Calculated properties

DFT-PBEsol predicts that Sr4Ir2NiPtGa8 (Cm) has a volume of 20.7 Å³ per atom. DFT-r2SCAN predicts that ordered Hf0.25Ti0.75RhSi (Pm) has a bulk modulus of 201 GPa. DFT (LDA) gives In substituting for Pb (site 2 of 2) in LiTlPb2O6 (R3) (1 in 8) (remark: doubtful: it includes the strain energy of another functional's geometry) a substitution energy of 0.08 eV. DFT-PBEsol gives MgTl2SiSe4 (I-42m) a mean electron mass of 0.28 electron masses. DFT (LDA) gives an Al-for-Zn substitution (AlZn) (site 1 of 3) in Sr2Pd3CuZn4 (P-4m2) (x_Al = 25%) a density of states within about 0.4 eV of the Fermi level of 0.424 states/eV per atom. r2SCAN+rVV10 predicts that a Pd-for-Ni substitution (PdNi) in O1-NiO2 (1/18 substitution) has a computed widest gap near the Fermi level of 1.210 eV and a computed gap between filled and empty levels of 1.210 eV. DFT-PBEsol gives the (001) MgCd2S3 surface (Immm) (11.3 Å thick film) a computed smallest direct gap of 0.471 eV. DFT-PBEsol gives Zn substituting for Pt (site 3 of 4) in Pt9Pd2Au (P4/mmm) (1 in 36) a substitution energy of -1.21 eV.